DFT results

## LiAgAlGaS4 (space group I-4)
DFT-PBEsol results
remark: doubtful
directional harmonic mean hole mass ⟨1/mh*⟩⁻¹: 1.211 m0

## As5 Ga4 In1 (space group Imm2)
r²SCAN+D3(BJ)-ATM results
directional harmonic mean hole mass ⟨1/mh*⟩⁻¹: 0.115 m0

## Ga2 In3 N6 Sc1 (space group P3m1)
DFT-PBEsol results
directional harmonic mean hole mass ⟨1/mh*⟩⁻¹: 0.353 m0
G_Hill: 59.71 GPa
E_VRH: 158.1 GPa
elastic stiffness coefficient c11: 235.8 GPa
elastic stiffness coefficient c12: 108.9 GPa

## Mg4 N6 Nb1 Ta1 (space group C2)
TASK results
directional harmonic mean hole mass ⟨1/mh*⟩⁻¹: 0.562 m0

## Li2 Rb1 Sb2 Sc1 (space group P-3m1)
DFT (LDA) results
directional harmonic mean hole mass ⟨1/mh*⟩⁻¹: 0.323 m0
G_Hill: 24.77 GPa
E_VRH: 60.43 GPa
elastic stiffness coefficient c11: 85.94 GPa
elastic stiffness coefficient c12: 23.10 GPa

## Al1 Nb2 O8 Sc1 (space group P2)
DFT (LDA) results
directional harmonic mean hole mass ⟨1/mh*⟩⁻¹: 1.869 m0

## Ag1 Ba1 Sc1 Se3 (space group Cmcm)
GAM results
directional harmonic mean hole mass ⟨1/mh*⟩⁻¹: 0.451 m0

## Na2LaBiTe3S (space group Pm)
DFT-PBEsol results
remark: doubtful
directional harmonic mean hole mass ⟨1/mh*⟩⁻¹: 0.762 m0

## Al2BNP2 (space group Cm)
optPBE-vdW results
directional harmonic mean hole mass ⟨1/mh*⟩⁻¹: 0.418 m0

## Li2YBiTe4 (space group P2/m)
DFT-PBEsol results
directional harmonic mean hole mass ⟨1/mh*⟩⁻¹: 0.257 m0
G_Hill: 20.78 GPa
E_VRH: 52.01 GPa
νH: 0.251
vL (polycrystal): 3.208 km/s

## Ba2 S3 Sr1 (space group P-3m1)
TASK results
directional harmonic mean hole mass ⟨1/mh*⟩⁻¹: 0.683 m0

## H1 K1 Se1 (space group I4mm)
GLLB-SC results
directional harmonic mean hole mass ⟨1/mh*⟩⁻¹: 1.216 m0

## Cd2 Se1 Te2 Zn1 (space group I-4m2)
LAK results
directional harmonic mean hole mass ⟨1/mh*⟩⁻¹: 0.241 m0

## Cd2 Hg1 S1 Te2 (space group I-4m2)
MGGAC results
directional harmonic mean hole mass ⟨1/mh*⟩⁻¹: 0.265 m0

## Pt1 Rb2 (space group Fm-3m)
DFT-r2SCAN results
remark: doubtful
directional harmonic mean hole mass ⟨1/mh*⟩⁻¹: 6.341 m0

## Ga2Al5P4As3 (space group R3m)
DFT-r2SCAN results
directional harmonic mean hole mass ⟨1/mh*⟩⁻¹: 0.303 m0